crystal, symmetry, system, functional, result
GeSi2, P-3m1, under biaxial strain of +1.2% in the (0001) plane, r2SCAN meta-GGA, calculated energy gap 0.37 eV
MgSc2SiS6, R-3, -, DFT (PBEsol), bulk modulus B 67 GPa